Calculated properties

SiGe3C2O2S2 (space group P1); PBE; average distance from Si to its 2 nearest neighbors: 1.735 Å
Ag2 Co2 Ge3 Si1 (space group Pm, No. 6); PBEsol; average distance from Si to its 2 nearest neighbors: 2.274 Å; average distance from Ge to its 2 nearest neighbors: 2.360 Å